Simulation summary

Q: What does r2SCAN+rVV10 give for Nb(110)/fluorite-structured SrF2(110)?
A: The spacing is 2.39 Å.

Q: What does r2SCAN+rVV10 with HSE06 band edges give for P6/mmm TaB2(10-11) on Cmce Ba5Sb4(201) (remark: this method failed a lab check: a barrier's change between two metals on one substrate)?
A: The electron barrier is 0.33 eV and the hole barrier is 0.38 eV.

Q: What does r2SCAN+rVV10 give for Ag3PS4(010) on a CaCN2(11-20) substrate?
A: The work of separation is 0.48 J/m², the shortest distance across is 2.22 Å and the interface dipole is 1.91 eV.

Q: What does r2SCAN give for ZnSe(001) covered by Pt?
A: The interface energy is 0.76 J/m².

Q: What does r2SCAN with HSE06 band edges give for SiGe(100) covered by NbIr3 (remark: this method failed its lab check)?
A: The electron barrier is 0.65 eV and the hole barrier is 0.39 eV.

Q: What does r2SCAN+rVV10 give for P63/mmc Ti3Al(10-10) on P4/nmm LaCuOSe(100) (remark: this method failed a lab check: work of separation)?
A: The work of separation is 2.23 J/m².

Q: What does r2SCAN give for HfPt deposited on amorphous HfSiO4 (remark: a learned potential made the glass)?
A: The work function of the parted electrode is 3.557 eV and the unrelaxed work of separation is 2.425 J/m².

Task: estimate the r2SCAN result for Sn in place of Al, Ga or In at the interface of In0.5Al0.5As on In0.5Ga0.5As(001) (1.44×10¹⁴ per cm²).
Answer: energy relative to the main interface site (in place of In, in the interior of In0.5Ga0.5As) -0.02 eV, energy relative to the main interface site (in place of Ga, in the interior of In0.5Ga0.5As) -0.05 eV, energy relative to the main interface site (in place of In, in the eighth atomic layer of In0.5Ga0.5As) -0.02 eV, energy relative to the main interface site (in place of Ga, in the fourth atomic layer of In0.5Ga0.5As) 0.00 eV, energy relative to the main interface site (in place of Ga, in the second atomic layer of In0.5Ga0.5As) 0.02 eV and energy relative to the main interface site (in place of In, in the first atomic layer of In0.5Al0.5As) 0.07 eV